DFT results

1. a-InGaZnO₄, Ga atom (bonded to 4 O; 3.36 Å from the defect) at an O vacancy holding two H (charge 0; as two H on metals; the missing O was bonded to 3 In and 1 Ga; nearest metals Ga at 1.7 Å, In at 2.1 Å, In at 2.3 Å, In at 2.6 Å and Zn at 3.4 Å): r2SCAN meta-GGA (remark: not checked against measurements; a learned potential made the glass; with the core hole its sign may differ) initial-state Ga 1s binding-energy shift (relative to its element's mean in the defect-free film) -0.14 eV, initial-state Ga 1s binding-energy shift (relative to the same atom without the defect) -0.22 eV